Computed values

NaH2S2O4 [C2, no. 5]; DFT-HSE06; theoretical widest band gap in the vicinity of the Fermi level 5.224 eV; theoretical energy gap between occupied and unoccupied states 5.224 eV
Nb6CN2 [P312, no. 149]; DFT-r2SCAN; cell length a 5.341 angstrom; lattice parameter c 4.959 angstrom
Bi3PS3 (010) surface [P2_1/m, no. 11], 4.1 Å film; DFT-PBEsol; E_vac − E_CBM 4.2 eV
MgZr6Al intermetallic [P4/mmm, no. 123], point defect In_Mg, 1 in 4; DFT-r2SCAN; cell length a 4.430 angstrom; lattice parameter c 8.834 angstrom; mean dopant–neighbour distance over the 12 closest atoms 3.157 angstrom; relative change in volume per atom -0.163 %
ordered Cd0.5Zn0.5S0.625Te0.375 [P3m1, no. 156], point defect Se_S (site 5 of 5), 1 in 15; DFT-r2SCAN; substitutional energy 0.0 eV
lanthanum(III) selenide [P2_1/m, no. 11], point defect As_Se (4-fold site), 1 in 24; DFT-HSE06; theoretical widest band gap in the vicinity of the Fermi level 0.981 eV; theoretical energy gap between occupied and unoccupied states 0.981 eV; total spin moment per cell 1 μB; maximum local spin moment 0.442 μB [expt.: undoped La2Se3 (I-43d): band gap 2.3 eV]
TaMoS3Se [Pmc21], sheet, 1 layer; DFT-r2SCAN; density of states N(E) averaged over approximately E_F ± 0.2 eV 0.369 states/eV per atom
Y3Pt2Ga4 intermetallic [C2/m, no. 12]; DFT-r2SCAN; cell length a 10.60 angstrom; lattice parameter b 4.359 angstrom; lattice parameter c 8.438 angstrom; ρ_calc 8.619 g/cm3; avg. NN distance r_NN 2.685 angstrom; β (conventional cell) 112.4 degrees